Calculated properties

Q: What does DFT (r2SCAN) give for a dilute Si solute in L12 FeNi3 [Pm-3m] (remark: it replaces Fe; with a chemical potential of -0.51 eV for the replaced atom)?
A: The impurity solution energy relative to its pure element is -1.43 eV.

Task: estimate the DFT (r2SCAN) result for dilute-limit Ta incorporation in AlC3Nb4 [P6_3/mmc] (remark: it replaces Nb; with a chemical potential of -0.44 eV for the replaced atom).
Answer: impurity solution energy relative to its pure element -0.56 eV

Q: What does DFT (r2SCAN) give for dilute-limit Hf incorporation in molybdenum (Mo) (remark: it replaces Mo)?
A: The impurity solution energy relative to its pure element is -0.47 eV, the enthalpy of solution at saturation is 0.03 eV, the ΔV is 4.0 Å³ per solute atom and the strongest solute–vacancy binding energy among neighboring sites is 0.09 eV.

Task: estimate the DFT (r2SCAN) result for dilute-limit Al incorporation in B2MgNi3 [P6_422] (remark: it replaces Mg; with a chemical potential of -0.94 eV for the replaced atom).
Answer: impurity solution energy relative to its pure element -0.68 eV

Task: estimate the DFT (r2SCAN) result for a dilute Mn solute in VGe2 [P6222] (remark: it replaces Ge; with a chemical potential of 0.0 eV for the replaced atom).
Answer: impurity solution energy relative to its pure element 0.10 eV

Q: What does DFT (r2SCAN) give for dilute-limit Ga incorporation in ThCr2Si2-type Co2Si2Sr (remark: it replaces Si; with a chemical potential of -1.01 eV for the replaced atom)?
A: The impurity solution energy relative to its pure element is -0.37 eV.

Task: estimate the DFT (r2SCAN) result for a dilute Al solute in Sr2CuMnO3S [P4/nmm] (remark: it replaces Mn; with a chemical potential of -2.03 eV for the replaced atom).
Answer: impurity solution energy relative to its pure element -4.75 eV

Q: What does DFT (r2SCAN) give for a dilute La solute on Ti's site in ε-Ti2N [P42/mnm] (remark: with a chemical potential of -0.37 eV for the replaced atom)?
A: The impurity solution energy relative to its pure element is 3.93 eV.

Task: estimate the DFT (r2SCAN) result for dilute-limit In incorporation in D022 titanium trialuminide (remark: it replaces Al; with a chemical potential of -0.31 eV for the replaced atom).
Answer: impurity solution energy relative to its pure element 0.42 eV

Task: estimate the DFT (r2SCAN) result for dilute-limit Cu incorporation in AlCeRh [Pnma] (remark: it replaces Rh; with a chemical potential of -1.78 eV for the replaced atom).
Answer: impurity solution energy relative to its pure element -0.32 eV

Q: What does DFT (r2SCAN) give for dilute substitutional N on the O site in OTi6 [P-31c] (remark: with a chemical potential of -6.21 eV for the replaced atom)?
A: The impurity solution energy relative to its pure element is -4.34 eV.

Task: estimate the DFT (r2SCAN) result for dilute-limit Cu incorporation in Fe2W Laves phase (remark: it replaces Fe; with a chemical potential of 0.0 eV for the replaced atom).
Answer: impurity solution energy relative to its pure element 0.43 eV

Q: What does DFT (r2SCAN) give for a dilute Bi solute in NiPtZn3Sn2 [P63/mmc] (remark: it replaces Sn; with a chemical potential of -0.09 eV for the replaced atom)?
A: The impurity solution energy relative to its pure element is 0.60 eV.

Q: What does DFT (r2SCAN) give for a dilute Mn solute in Ti3AlC4 [Pm-3m] (remark: it replaces Al; with a chemical potential of -0.39 eV for the replaced atom)?
A: The impurity solution energy relative to its pure element is -1.47 eV.

Task: estimate the r2SCAN+rVV10 result for dilute-limit Rh incorporation in black phosphorus [Cmce] (remark: it replaces P).
Answer: impurity solution energy relative to its pure element 0.08 eV, enthalpy of solution at saturation 2.75 eV and ΔV -6.3 Å³ per solute atom

Q: What does DFT (r2SCAN) give for a dilute S solute in MoP [P-6m2] (remark: it replaces P; with a chemical potential of -1.42 eV for the replaced atom)?
A: The impurity solution energy relative to its pure element is -0.87 eV.

Q: What does DFT (r2SCAN) give for a dilute Y solute in BaIn4 [I4/mmm] (remark: it replaces Ba; with a chemical potential of -2.51 eV for the replaced atom)?
A: The impurity solution energy relative to its pure element is -0.59 eV.

Q: What does DFT (r2SCAN) give for a dilute Cu solute in Hf2TiN2 [C2/m] (remark: it replaces Ti; with a chemical potential of -0.54 eV for the replaced atom)?
A: The impurity solution energy relative to its pure element is 1.91 eV.

Task: estimate the DFT (r2SCAN) result for dilute-limit Bi incorporation in WC-type niobium nitride [P-6m2] (remark: it replaces Nb; with a chemical potential of -1.63 eV for the replaced atom).
Answer: impurity solution energy relative to its pure element 5.26 eV

Task: estimate the DFT (r2SCAN) result for a dilute W solute in Co2Al5 [P63/mmc] (remark: it replaces Co; with a chemical potential of -1.24 eV for the replaced atom).
Answer: impurity solution energy relative to its pure element 0.94 eV

Task: estimate the DFT (r2SCAN) result for dilute-limit Al incorporation in distrontium rhodate (Sr2RhO4) [I4_1/acd] (remark: it replaces Rh; with a chemical potential of -1.2 eV for the replaced atom).
Answer: impurity solution energy relative to its pure element -6.78 eV

Q: What does DFT (r2SCAN) give for dilute-limit Mn incorporation in marcasite-type cobalt diselenide (remark: it replaces Co; with a chemical potential of -1.01 eV for the replaced atom)?
A: The impurity solution energy relative to its pure element is -1.09 eV.

Task: estimate the r2SCAN+rVV10 result for dilute-limit W incorporation in Bi3Se4 [R-3m] (remark: it replaces Se; with a chemical potential of -0.73 eV for the replaced atom).
Answer: impurity solution energy relative to its pure element 1.67 eV

Task: estimate the DFT (r2SCAN) result for a dilute Cu solute in Nb5Se4 [I4/m] (remark: it replaces Se; with a chemical potential of -1.76 eV for the replaced atom).
Answer: impurity solution energy relative to its pure element 1.05 eV

Task: estimate the DFT (r2SCAN) result for dilute-limit Ba incorporation in D019 Co3W [P6_3/mmc] (remark: it replaces W; with a chemical potential of 0.0 eV for the replaced atom).
Answer: impurity solution energy relative to its pure element 5.44 eV

Task: estimate the DFT (r2SCAN) result for dilute-limit P incorporation in Fe2NZr4 [Fd-3m] (remark: it replaces Fe; with a chemical potential of -0.3 eV for the replaced atom).
Answer: impurity solution energy relative to its pure element -3.01 eV

Task: estimate the DFT (r2SCAN) result for a dilute Sb solute in ZrMn6Ge6 [P6/mmm] (remark: it replaces Ge; with a chemical potential of 0.0 eV for the replaced atom).
Answer: impurity solution energy relative to its pure element 0.30 eV

Q: What does DFT (r2SCAN) give for dilute-limit Sn incorporation in L12 FePt3 [Pm-3m] (remark: it replaces Fe; with a chemical potential of -0.96 eV for the replaced atom)?
A: The impurity solution energy relative to its pure element is -1.08 eV.

Task: estimate the DFT (r2SCAN) result for dilute-limit Bi incorporation in hexagonal tungsten carbide (remark: it replaces W; with a chemical potential of -0.35 eV for the replaced atom).
Answer: impurity solution energy relative to its pure element 8.07 eV

Q: What does DFT (r2SCAN) give for dilute-limit Mn incorporation in niobium (Nb) (remark: it replaces Nb)?
A: The impurity solution energy relative to its pure element is 0.19 eV, the enthalpy of solution at saturation is 0.24 eV, the ΔV is -3.8 Å³ per solute atom and the magnetic moment of the solute atom is 3.5 μB.

Q: What does DFT (r2SCAN) give for dilute-limit As incorporation in LaRh3Si2 [Imma] (remark: it replaces Si; with a chemical potential of -2.19 eV for the replaced atom)?
A: The impurity solution energy relative to its pure element is -1.46 eV.

Q: What does DFT (r2SCAN) give for dilute-limit Al incorporation in CGdRu2Si [Cmcm] (remark: it replaces Si; with a chemical potential of -2.25 eV for the replaced atom)?
A: The impurity solution energy relative to its pure element is -1.25 eV.